Computed values

PET-OMat-S (machine-learned potential) gives NiFeMn2 (Pmm2, orthorhombic) (at 4 GPa) an average volume per atom of 10.4 Å³/atom.

DFT (r2SCAN) gives MgCa5Ge2O2 (Imm2, orthorhombic) an average volume per atom of 19.8 Å³/atom.

N12 predicts that Al3Ru4Ti (I4/mmm, tetragonal) has an average volume per atom of 13.4 Å³/atom.

r2SCAN+SOC predicts that InSi2 (R-3m, rhombohedral) has an average volume per atom of 21.2 Å³/atom.

DFT (r2SCAN) gives Cu2ScYTe4 (P2/m, monoclinic) an average volume per atom of 27.3 Å³/atom.

hybrid DFT (HSE06) predicts that Ag3Au4 (I4/mmm, tetragonal) has an average volume per atom of 17.6 Å³/atom.

SG4 gives La3CdO (Pm-3m, cubic) an average volume per atom of 25.1 Å³/atom.

DFT-PBEsol predicts that Al2Ga3N4As (R3m, rhombohedral) has an average volume per atom of 13.3 Å³/atom.

mBEEF predicts that Ca2Pt3Rh (R-3m) has an average volume per atom of 18.1 Å³/atom.

HSE06+D3 predicts that AuPS2 (Pm, monoclinic) (-1% biaxial strain in the (100) plane) has an average volume per atom of 22.7 Å³/atom.

hybrid DFT (HSE06) gives ordered AgBr0.75I0.25 (Pm-3m, cubic) an average volume per atom of 25.9 Å³/atom.

DFT-PBEsol predicts that PdScAs (F-43m, cubic) has an average volume per atom of 18.5 Å³/atom.

DFT (LDA) gives hafnium diphosphide (P6/mmm, hexagonal) an average volume per atom of 15.4 Å³/atom.

AM05 gives ZnSc2GeN4 (I-4, tetragonal) an average volume per atom of 12.9 Å³/atom.

DFT-PBEsol gives Ag2BaF8 (I422, tetragonal) an average volume per atom of 17.7 Å³/atom.

DFT (r2SCAN) predicts that ScNaCs2H6 (Fm-3m, cubic) has an average volume per atom of 18.2 Å³/atom.

DFT (r2SCAN) predicts that CdCu2GeS2Se2 (Fmm2, orthorhombic) (-1.2% biaxial strain in the (001) plane) has an average volume per atom of 21.2 Å³/atom.

optB88-vdW gives ordered Hf0.5Zr1.5In (P-3m1, trigonal) an average volume per atom of 22.3 Å³/atom.

WC gives Ti2SiC (P4/mmm, tetragonal) an average volume per atom of 13.0 Å³/atom.

PET-OMat-S (machine-learned potential) gives Rh4TiHf3P4 (P-43m, cubic) an average volume per atom of 17.2 Å³/atom.

PET-OMat-S (machine-learned potential) predicts that Al3AsSb2 (Imm2, orthorhombic) (at 3 GPa) has an average volume per atom of 26.5 Å³/atom.

MACE-MPA-0 (machine-learned potential) gives InCa2CsCl6 (R3, rhombohedral) an average volume per atom of 31.9 Å³/atom.

DFT (LDA) predicts that TlKH2F4 (I422, tetragonal) has an average volume per atom of 13.2 Å³/atom.

DFT-PBEsol gives Sn2SrCs2SeS3 (Cm, monoclinic) an average volume per atom of 31.8 Å³/atom.